When MoSr3NaO6 in C2/c is calculated with r2SCAN+U, the magnetization M is 0.09 μ_B/atom. When GeV4S8 in F-43m is calculated with r2SCAN, the magnetization M is 0.00 μ_B/atom. We ran r2SCAN+U on PuTi2O6 in C2/m and found that its magnetization M is 0.44 μ_B/atom. We ran r2SCAN+U+rVV10 on Ga2MnBr6Cl2 in C2/m and found that its magnetization M is 0.00 μ_B/atom. When IrNa2K3O6 in C2/m is calculated with r2SCAN, the magnetization M is 0.17 μ_B/atom. When Eu2Ca2P2O in I4/mmm is calculated with r2SCAN, the magnetization M is 2.00 μ_B/atom. When InZr2Sc in P4/mmm is calculated with r2SCAN, the magnetization M is 0.00 μ_B/atom. We ran r2SCAN on Au3Ni in I4/mmm and found that its magnetization M is 0.00 μ_B/atom. We ran r2SCAN on Cu3Co3S8 in R-3m and found that its magnetization M is 0.00 μ_B/atom. When TiSc3 in Pmm2 is calculated with r2SCAN, the magnetization M is 0.00 μ_B/atom. We ran r2SCAN+U on K2VO8P2 in P4bm and found that its magnetization M is 0.00 μ_B/atom. When Ti3MnCu2Al3 in P-62m is calculated with r2SCAN, the magnetization M is 0.00 μ_B/atom.